Calculated properties

Within ωB97X-D3(BJ), the reactant complex of the gas-phase oxidative addition RhCl(CO)2 + HF → RhHClF(CO)2 (singlet) is found to have a F-H distance (bond that the reaction breaks) of 0.98 Å, a F-H Mayer bond order (bond that the reaction breaks) of 0.79, a Rh-F distance (bond that the reaction forms) of 2.20 Å, a Rh-F Mayer bond order (bond that the reaction forms) of 0.25, a Rh-H distance (bond that the reaction forms) of 2.33 Å and a Rh-H Mayer bond order (bond that the reaction forms) of 0.00.